Calculated properties

* AlYI (space group P-3m1, no. 164): r2SCAN+rVV10 atomic volume 29.9 Å³/atom
* W4RbS8 (space group P-1, no. 2): r2SCAN+rVV10 signed spin polarisation of the current (majority +, minority −) 0.0 %, root-mean-square Fermi speed ⟨v_F²⟩^(1/2) 4.45 10⁵ m/s, smallest principal value of the plasma frequency tensor 0.09 eV, resistivity–MFP product 89.1 10⁻¹⁶ Ω m², ρλ along the best axis 30.5 10⁻¹⁶ Ω m², plasma frequency along the direction where it is highest 2.71 eV